orthorhombic hafnium titanium nitride (HfTi$_3$N$_4$) (Pmmm) by MACE-MPA-0 (machine-learned potential) => formation energy -1.78 eV per atom
Nb4TaMo3 (P4/mmm) by PET-MAD-S 1.6 (machine-learned potential) => formation energy -0.09 eV per atom